Computed values

HSE06-D3(BJ)//r²SCAN+rVV10 predicts that the reaction [C4H9S]* + MoO2Cl2 → Cl* + [C4H9S]MoO2Cl at a full inhibitor layer of butanethiol (bound by BuSH + OH* → C4H9S* + H2O; 3.8 per nm²) on hydroxylated monoclinic HfO2(-111), with 2.3 terminal OH and 2.3 bridging OH per nm² (1.31 nm² cell) (remark: not checked against measurements) has a net reaction energy with reactants and products at infinite separation of 0.46 eV.
transition-state theory on optB88-vdW//r²SCAN+rVV10 gives the reaction Cu(dmap)2 → Cu(dmap)* + dmap* (Cu(dmap)2 = bis(1-dimethylamino-2-propoxo)copper) on pristine TiN(100) (lateral cell area 1.78 nm², under 10 Pa of gas) (remark: r2SCAN+rVV10 missed its lab check on sticking probabilities; a higher saddle may lie on the way; a lower path may exist; a structure isn't fully relaxed; the adsorbed molecule has a nearly broken bond) an Arrhenius activation energy of the reaction from the adsorbed state at 250 °C of 0.68 eV, a log10 of the first-order rate constant for reaction of the adsorbed species, in s⁻¹, at 250 °C of 6.5 and a log10 of the site-normalised forward rate (s⁻¹) at 250 °C, reverse step neglected of 4.1.
r²SCAN+rVV10 gives the reaction Ru(dmpd)* + H2 → RuH* + Hdmpd on methylated amorphous SiO2 (a model of SiOCH), with 2.8 Si-CH3 and 1.4 OH per nm², carrying the product of O-H* + Ru(dmpd)2 → O-Ru(dmpd)* + Hdmpd (1.45 nm² surface unit cell) (remark: not checked against measurements; a spin crossing wasn't calculated; one patch of a glass that a learned potential made; the precursor's own reaction is doubtful; the slab may have a lower form) an E_a from the adsorbed state of 0.27 eV and an apparent barrier (transition state vs. separated reactants) of -0.27 eV.
transition-state theory on rev-vdW-DF2//r²SCAN+rVV10 gives bis(ethylcyclopentadienyl)ruthenium adsorbed on a full inhibitor layer of (3-aminopropyl)triethoxysilane (bound by APTES → SiC9H22NO3* + ½ H2; 1.3 per nm²), less one molecule per cell, on bare Ru(0001) (1.57 nm² cell, gas at 10 Pa) (remark: not checked against measurements; with estimated vibrations) a lg θ_eq for molecular adsorption at 250 °C, with no reactions considered of 0.0.